DFT results

Crystal & Space group & Functional & Formation energy [eV per atom] \\
\hline
CuMg$_{14}$FeO$_{16}$ & Pmmm & r2SCAN+U & -2.79 \\
MgCo$_{5}$(P$_{2}$O$_{7}$)$_{4}$ & P$\bar{1}$ & r2SCAN+U & -2.09 \\
CrMn$_{2}$Ru$_{5}$ & Cm & r²SCAN & 0.00 \\
Zn$_{14}$GaAl & P4/mmm & r²SCAN & 0.04 \\
C10H10N4 & P21212 & r2SCAN+rVV10 & 0.00 \\
Zr$_{3}$MnIr$_{2}$ & Cmmm & r²SCAN & -0.62 \\
UTc$_{2}$Cu & P4/mmm & r²SCAN & -0.09 \\
Sc$_{2}$Pt$_{4}$InGe & Amm2 & r²SCAN & -0.98 \\